First-principles data

| Crystal | Space group | System | Method | N(E) within ~0.2 eV of EF [states/eV per atom] |
|---|---|---|---|---|
| NbWMo5 | Fmm2, #42 | -0.8% uniaxial deformation along [001] | PBE | 0.526 |